Formula, Symmetry, Method, Volume [Å^3/atom]
Ta3RhB4, No. 12, PBE, 11